DFT results

Tl₄TeO₅ [P1̄] by G0W0 from r²SCAN -> calculated smallest vertical QP gap minus fundamental QP gap (G₀W₀ without e–h interaction) 0.11 eV
CsBrCl₂ (caesium dichlorobromide) [Pnma] by G0W0 from r²SCAN -> calculated smallest vertical QP gap minus fundamental QP gap (G₀W₀ without e–h interaction) 0.05 eV